Computed values

At the rev-vdW-DF2 level, the band of the symmetric N-H stretch of weakly hydrogen-bonded NH2 bonded to Si (4 modes per cell) at the reacting site after the step N-H* + MoF6 → N-MoF5* + HF on β-phase Si₃N₄ (0001) surface with areal densities of 6.0 NH₂/nm² and 6.0 NH/nm² (1.5 nm² cell) (remark: the product may have lower forms) shows an average bond length for the stretching mode of 1.022 angstrom. According to PBEsol, the band of the Si-H stretch of SiH bonded to two Ge and Si (mixed with the Si-H stretch of SiH bonded to Ge and two Si; 2 modes per cell) on (2×1)-reconstructed Si₀.₅Ge₀.₅(100) surface with each dimer atom capped by a single H (1.2 nm² cell) (remark: one random arrangement of the alloy) has an average bond length for the stretching mode of 1.507 angstrom. According to rev-vdW-DF2, the band of the C-O stretch of CO bonded to Mo (the lower in wavenumber of 2 such; 2 modes per cell) at the reacting site after the step Mo(CO)6 → Mo(CO)5* + CO on hydroxylated m-HfO₂(1̄11) with 2.3 terminal and 2.3 bridging OH groups per nm² (1.3 nm² cell) (remark: the product may have lower forms) has an average bond length for the stretching mode of 1.156 angstrom. According to rev-vdW-DF2, the band of the C-H stretch of CH bonded to C and Si (2 modes per cell) at the reacting site after the step C2H2(g) → C2H2* (at the two atoms of one dimer (bare Si and bare Si)) on otherwise H-covered Si(001)-2×1 (2.4 nm² cell) (remark: the product may have lower forms) has an average bond length for the stretching mode of 1.099 angstrom. At the PBEsol level, the band of the Ge-S stretch of SH bonded to Ge (mixed with the motion of the slab's own bonds; 4 modes per cell) on Ge(100)-(2×1), with one SH and one H on each dimer, and every SH on the same side of the row (1.3 nm² cell) shows an average bond length for the stretching mode of 2.249 angstrom. According to r²SCAN+rVV10, the band of the O-H stretch of hydrogen-bonded OH bonded to Si (the lower in wavenumber of 2 such; one mode per cell) at the reacting site after the step O-H* + SiMe2(NMe2)2 → O-SiMe2(NMe2)* + HNMe2 on α-cristobalite SiO₂(101) surface with 4.9 single silanol groups per nm² (1.6 nm² cell) (remark: the product may have lower forms) has an average bond length for the stretching mode of 1.033 angstrom, a longitudinal interatomic force constant (Cartesian IFC) of the bond of 22.5 eV/Å² and a hydrogen-bonded H···N separation of 1.59 angstrom. At the rev-vdW-DF2 level, the band of the antisymmetric C-H stretch of CH3 bonded to C (4 modes per cell) at the reacting site after the step O-H* + Hf(MeCp)2Me(OMe) → O-Hf(MeCp)2(OMe)* + CH4 on α-Al₂O₃(0001) (hydroxylated, bridging OH: 15.3 nm⁻²) (1.4 nm² cell) (remark: the product may have lower forms) shows an average bond length for the stretching mode of 1.103 angstrom. At the rev-vdW-DF2 level, the band of the N-C stretch of CH3 bonded to N (mixed with the N-C stretch of CH2 bonded to C and N; skeletal bend at Hf bonded to five N; the highest in wavenumber of 3 such; one mode per cell) at the reacting site after the step N-H* + Hf(NEtMe)4 → N-Hf(NEtMe)3* + HNEtMe on NH₂/H-terminated AlN(101̄0) (one NH₂ on each surface Al, one H on each surface N) (0.9 nm² cell) (remark: the product may have lower forms) shows an average bond length for the stretching mode of 1.457 angstrom. According to rev-vdW-DF2, the band of the O-H stretch of OH bonded to two Zn (the lower in wavenumber of 2 such; one mode per cell) on amorphous InGaZnO₄ with 6.9 OH/nm² (1.2 nm² cell) (remark: one small patch, and a learned potential made the glass) has an average bond length for the stretching mode of 0.983 angstrom. According to PBEsol, the band of the antisymmetric C-H stretch of CH3 bonded to Si (6 modes per cell) at the reacting site after the step C-H* + SiMe3(NMe2) → C-SiMe3* + HNMe2 on diamond C(111):H surface (one H per top-layer C) (0.9 nm² cell) (remark: the product may have lower forms) has an average bond length for the stretching mode of 1.104 angstrom.